DFT results

thortveitite-type YDS, +2% equibiaxial strain in (001) by PBEsol → ε(0) 9.5
YZrIr2Al (space group I-4m2), +2.4% uniaxial strain along [001] by vdW-DF-cx (remark: doubtful) → strain energy 4.953 meV per atom
Li₄AuCl₃ (space group Pm3̄m) by HSE06 → calculated energy gap 4.21 eV
K₂TlAsCl₆ (space group R3) by HSE06 (remark: doubtful: the cell may not be fully relaxed) → calculated energy gap 3.12 eV